Crystal & Symmetry & Case & Method & Calculated band gap [eV] & experiment \\
\hline
brownmillerite-type In2Sr2O5 & - & ε_[001] = -1%, uniaxial & DFT (PBE) & 0.96 & - \\
InMg2PO2 & I4/mmm, tetragonal & - & DFT (PBEsol) & 0.00 & - \\
tetragonal TiBaO3 & P4mm, tetragonal & - & hybrid DFT (HSE06) & 3.20 & band gap 3.3 eV (n-type) \\
AlScLa2O6 & R-3, rhombohedral & ε_[1-100] = +1%, uniaxial & HSE03 & 5.24 & - \\
YNaCs2Cl6 & Fm-3m, cubic & at the lattice parameters of Cs2NaLaCl6 & DFT (PBEsol) & 5.07 & - \\
ordered Si0.125Ge0.875 & P-43m, cubic & (111)-plane biaxial strain: -0.8% & hybrid DFT (HSE06) & 0.77 & - \\
Mo2Ti2CN & Cmmm, orthorhombic & - & rSCAN & 0.00 & - \\
ZnCaRb2F6 & P4/mmm, tetragonal & - & HSE06@PBE & 7.23 & - \\
SnMnLi2S4 & I-42m, tetragonal & - & DFT (LDA) & 0.20 & - \\
ordered In0.75Ga0.25Sb & Cm, monoclinic & - & HSEsol & 0.00 & - \\
Zn4S3Se & P3m1 & - & HSE06@PBE & 2.73 & - \\
GaSrGeH & P3m1, trigonal & (10-10)-plane biaxial strain: -2% & DFT (PBE) & 0.39 & - \\
zincblende MgSe & - & - & DFT (LDA) & 2.41 & band gap 4.0 eV (zincblende) \\
Fe3MoLi4P4 & Amm2, orthorhombic & (100)-plane biaxial strain: -3% & revPBE & 0.00 & - \\
Ni9Fe2Mn & Cmmm, orthorhombic & (100)-plane biaxial strain: -1.5% & DFT (PBEsol) & 0.00 & - \\
TiAl2SrO6 & P4/mmm, tetragonal & - & GW (G₀W₀@PBE) & 1.21 & - \\